First-principles data

Q: What does a collision-limit estimate on PBE0-D3(BJ) give for the gas-phase reaction [InCl2(OEt)]2 → 2 InCl2(OEt) (remark: not checked against measurements)?
A: The log₁₀ of the upper-bound high-pressure-limit rate coefficient in s⁻¹ at 200 °C is -5.1, the log₁₀ of the upper-bound high-pressure-limit rate coefficient in s⁻¹ at 300 °C is -0.7 and the log₁₀ of the upper-bound high-pressure-limit rate coefficient in s⁻¹ at 400 °C is 2.5.

Task: estimate the r2SCAN+rVV10 result for perovskite-type SrTiO3 in which tin replaces 1 of the titanium atoms in 8 formula units (stress-free, space group R3) (remark: not checked against measurements).
Answer: maximum O displacement from the ideal position 0.26 Å

Task: estimate the RPBE ΔSCF on r2SCAN+rVV10 geometries result for a surface Ru atom (bonded to 9 Ru, and to N and Hf of the adsorbate; 0.2 Å above the adsorbate-free surface's top heavy atom) beside intact adsorbed Hf(NMe2)4 on bare (0001)-oriented ruthenium surface (adsorbed at an areal density of 0.99/nm²) (remark: its lab check passed, but had no case like this).
Answer: Fermi-referenced Ru 3d5/2 XPS binding energy calibrated to a single measured peak 279.77 eV and ΔBE(Ru 3d5/2) vs. the substrate peak -0.23 eV

Q: What does scalar-relativistic PBE0 give for a pair of neutral N and As atoms in vacuum (lowest-lying state found, measured from the free-atom dissociation limit) (remark: not checked against measurements)?
A: The interaction potential at an internuclear distance of 0.125 Å is 10918.2 eV, the interaction potential at an internuclear distance of 0.15 Å is 7857.0 eV, the interaction potential at an internuclear distance of 0.2 Å is 4477.3 eV, the interaction potential at an internuclear distance of 0.25 Å is 2832.5 eV, the interaction potential at an internuclear distance of 0.3 Å is 1929.2 eV and the interaction potential at an internuclear distance of 0.35 Å is 1324.5 eV.

Task: estimate the HSE06 on r2SCAN+rVV10 geometries result for tetragonal (P42/nmc) Hf0.25Zr0.75O2 with Ce on 3.12% of the cation sites (stress-free, one quasi-random Zr24Hf7CeO64 cell) (remark: not checked against measurements).
Answer: theoretical band gap (counting any defect levels) 4.34 eV

Task: estimate the r2SCAN with semicore states result for an O atom (bonded to 2 In and 2 Zn at 1.91 to 2.50 Å) in a-InGaZnO (In:Ga:Zn = 5:1:3) (no defects, quench #4) (remark: such values missed their lab check; a learned potential made the glass).
Answer: NQCC C_Q for ¹⁷O -2.67 MHz

Task: estimate the RPBE//rev-vdW-DF2 result for cyclo-CH2CH2CH2CHCH2CH2CHCH_ads at the Cu(111) surface (remark: the same calculation in rev-vdW-DF2 missed its lab check).
Answer: E_f (vs. CH4(g), H2(g)) 10.07 eV

Q: What does r2SCAN with HSE06 band edges give for the H_O defect in β-gallium oxide (C2/m) (Wyckoff position 4i, 3-fold coordinated by Ga, average bond length 1.87 Å) (remark: a charge may not be stable; a further charge may be stable; this method missed its lab check)?
A: The most positive stable charge state is 1 e and the q_min (lowest stable charge state) is -1 e.